Calculated properties

Within DD-PBE0 on HSE06 geometries, N on O's site next to Ti on Mg's site in MgO (space group Fm-3m) (charge -1, spin 1, about C2 symmetry, nucleus: O with 6 Mg at 2.09 to 2.12 Å, 4.71 Å from the atom with the most spin, mean of 4 alike) is found to have an isotropic ¹⁷O HFCC of -0.35 MHz, a uniaxial hyperfine constant b of the oxygen-17 nucleus (A∥ = a + 2b) of -0.12 MHz, a ¹⁷O NQCC of 0.12 MHz and a Voronoi atomic spin population ρ of 0.001 electrons. Within r2SCAN on HSE06 geometries, Hf on Al's site next to a vacancy of O in α-Al2O3 (space group R-3c) (charge -2, spin 1/2, about C1 symmetry, nucleus: O with 3 Al at 1.83 to 1.99 Å and 1 Hf at 2.11 Å, 2.11 Å from the atom with the most spin) (remark: in a test radical the isotropic part was over 25% off the all-electron value) is found to have an isotropic ¹⁷O HFCC of -16.6 MHz and a uniaxial hyperfine constant b of the oxygen-17 nucleus (A∥ = a + 2b) of -6.61 MHz. A complex of a substitutional Si impurity at the La site and a substitutional N impurity at the O site (Si_La–N_O) in hexagonal La2O3 (charge +3, spin 1/2, on the O site with 4 La at a mean 2.39 Å, about C1 symmetry, nucleus: O with 5 La at 2.41 to 2.99 Å, 3.13 Å from the atom with the most spin) was studied in DD-PBE0 on HSE06 geometries, where its isotropic ¹⁷O HFCC equals -5.93 MHz, its uniaxial hyperfine constant b of the oxygen-17 nucleus (A∥ = a + 2b) equals -4.10 MHz, its ¹⁷O NQCC equals 1.13 MHz and its Voronoi atomic spin population ρ equals 0.024 electrons. C on O's site next to interstitial Li in monoclinic HfO2 (space group P21/c) (charge 0, spin 1/2, on the O site with 4 Hf at a mean 2.20 Å, about C1 symmetry, nucleus: O with 4 Hf at 2.12 to 2.28 Å, 2.72 Å from the atom with the most spin) was studied in PBEsol on HSE06 geometries, where its isotropic ¹⁷O HFCC equals -11.4 MHz, its uniaxial hyperfine constant b of the oxygen-17 nucleus (A∥ = a + 2b) equals -4.56 MHz, its ¹⁷O NQCC equals 0.62 MHz and its Voronoi atomic spin population ρ equals 0.030 electrons.